## Ba₂La₆O₁₁ (R-3m)
r2SCAN+rVV10 results
energy above competing phases: 10 meV/atom
cohesive energy: 6.77 eV/atom

## (C₃H₃N₃)₂(I₂) (P-1)
r2SCAN+D4 results
energy above competing phases: 309 meV/atom

## PaPtSi (P3m1)
DFT (r2SCAN) results
energy above competing phases: -133 meV/atom
states at Fermi level: 0.87 per eV per atom

## CsLaCu₂Se₄ (Pc)
r2SCAN+rVV10 results
energy above competing phases: 101 meV/atom